First-principles data

Calculations on BeMg3O4 in P3m1 with PBE yield a calculated band gap of 3.98 eV.

With LDA, we obtain for Ga5AlN5P in Cm (+1% uniaxial strain along [010]) a calculated band gap of 0.00 eV.

Calculations on ordered Ge0.75Si0.25 in R3m with HSE06@PBE yield a calculated band gap of 0.79 eV.

Calculations on TiSi2O6 in C2 (+0.5% biaxial strain in the (100) plane) with HSE06 yield a calculated band gap of 6.02 eV.

With HSE06@PBE, we obtain for Na2Ag2SeTe in P4mm a calculated band gap of 0.95 eV.

Calculations on a free-standing 2D crystal of ordered W0.5Mo0.5O3 (under an in-plane biaxial strain of -2%) with rVV10 yield a calculated band gap of 1.03 eV.

Calculations on ordered Mg0.5Zn0.5Se in R-3m (uniaxial [0001] strain of -1%) with HSE06@PBE yield a calculated band gap of 1.09 eV.

With HSE06, we obtain for MnNbO4 in P2/c (remark: not the ground state) a calculated band gap of 1.64 eV.